Computed values

According to RPBE on rescaled r2SCAN geometries, a substrate-free layer, 0.87 nm thick, parallel to the (111) plane of titanium disilicide [Fddd] (a < b < c setting, 14 atomic layers, Si-terminated on both faces with the cut 0.28 Å above the next Si layer, ordered O adlayer of 4.4 atoms/nm² on the top face, 300 K, current along [11̄0]) (remark: not checked against measurements; partly reconstructed from the ideal cut; for the clean film: partly reconstructed from the ideal cut) has a ballistic conductance relative to the clean film along the same crystal direction of 0.853.
At the r2SCAN+rVV10 level, SiMe3(NMe2) adsorbed on fluorinated MgO(111), with 13.1 bridging F per nm² (coverage 1.09 per nm², intact) shows an E_def(surface) of 0.00 eV, an energy cost of distorting the adsorbate from its free geometry to its adsorbed geometry of 0.01 eV, a ΔE_int of the deformed adsorbate and slab of -0.44 eV and a nonlocal dispersion contribution to the adsorption energy of -0.35 eV.